DFT results

Q: What does GGA-PBEsol give for LaAgO3 (Ama2)?
A: The enthalpy of formation is -1.9 eV atom⁻¹.

Task: estimate the r²SCAN result for CuHfPd2 (#123).
Answer: enthalpy of formation -0.5 eV atom⁻¹

Task: estimate the r²SCAN result for La2Lu2Ge2O (I4/mmm).
Answer: enthalpy of formation -1.6 eV atom⁻¹

As measured, AgGaS2 (I-42d) has a formation enthalpy of -302.8 kJ/mol (298 K, EMF).
Task: estimate the PET-MAD-S 1.6 (machine-learned potential) result for chalcopyrite AgGaS2 (I-42d).
Answer: enthalpy of formation -0.7 eV atom⁻¹

Experimentally, SnV3 (Pm-3n) has a formation enthalpy of -66.9 kJ/mol (cubic, 298 K).
Q: What does PET-MAD-S 1.6 (machine-learned potential) give for A15 SnV3?
A: The enthalpy of formation is -0.1 eV atom⁻¹.

Task: estimate the GGA-PBEsol result for Ir4SiGe (Pmc21) (1 + 1 superlattice).
Answer: enthalpy of formation -0.3 eV atom⁻¹

Task: estimate the HSE result for IrSnPb (P4/nmm) (1 + 1 superlattice) (remark: doubtful: it includes the strain energy of another functional's geometry).
Answer: enthalpy of formation -0.2 eV atom⁻¹

Q: What does RPA@r2SCAN give for hafnium indium carbide (#166)?
A: The enthalpy of formation is -0.7 eV atom⁻¹.

Q: What does LDA give for ordered Mg0.25Cd0.25Zn0.25Hg0.25Se (#6) (SL with (m, n) = (2, 2)) (remark: doubtful: it includes the strain energy of another functional's geometry)?
A: The enthalpy of formation is -0.6 eV atom⁻¹.

Q: What does r²SCAN give for Sc4Zn2SeS (Amm2) (1 + 1 superlattice)?
A: The enthalpy of formation is -1.2 eV atom⁻¹.

Task: estimate the r²SCAN result for Co4HfZn (#216) (remark: doubtful).
Answer: enthalpy of formation -0.2 eV atom⁻¹

Task: estimate the GGA-PBEsol result for VCoSiGe (Pmm2) (1 + 1 superlattice).
Answer: enthalpy of formation -0.4 eV atom⁻¹